Computed values

alpha-trimagnesium diantimonide, C_Sb; HSE06 hybrid DFT; transition level ε(-/0) measured from the VBM: 0.00 eV; transition level ε(-/0) measured down from the CBM: 0.62 eV
CdSe (P63mc), As on Se's site, site 2a at 0 0 0.19; HSE06 hybrid DFT (remark: further charges may be stable); transition level ε(+/2+) measured from the VBM: 0.04 eV; transition level ε(+/2+) measured down from the CBM: 1.51 eV; transition level ε(0/+) measured from the VBM: 0.26 eV; transition level ε(0/+) measured down from the CBM: 1.30 eV; transition level ε(-/0) measured from the VBM: 0.70 eV; transition level ε(-/0) measured down from the CBM: 0.85 eV
monoclinic zirconium oxide (P21/c), (F_O + F_O) complex; HSE06 hybrid DFT; transition level ε(+/2+) measured from the VBM: 4.82 eV; transition level ε(+/2+) measured down from the CBM: 0.39 eV; transition level ε(0/+) measured from the VBM: 5.02 eV; transition level ε(0/+) measured down from the CBM: 0.19 eV
diamond cubic elemental silicon, (Ag_Si + H_i) complex; r2SCAN meta-GGA; transition level ε(0/+) measured from the VBM: 0.08 eV; transition level ε(-/0) measured from the VBM: 0.53 eV